compound; symmetry; case; theory; result
SnGa2Mn2; -; (0001) surface slab, ≈15-Å-thick layer with the outermost Ga substituted by Pb, indices in the ordered crystal's lattice basis; WC; "density of states within about 0.2 eV of the Fermi energy 0.710 states/eV per atom; near-E_F spin polarization -41.65 %; largest single-site spin moment (m_max) 2.788 μB"
Mo8Nb2Hf; C2/m; (100) facet, slab thickness = 7.8 Å; vdW-DF3-opt1; density of states within about 0.2 eV of the Fermi energy 1.040 states/eV per atom
Pt4CaGe2; P42/mnm; (001) facet, slab thickness = 5.9 Å; GGA-PBEsol; density of states within about 0.2 eV of the Fermi energy 0.386 states/eV per atom
IrThSi3; I4mm; -; r2SCAN+D3(BJ)-ATM+SOC; density of states within about 0.2 eV of the Fermi energy 0.341 states/eV per atom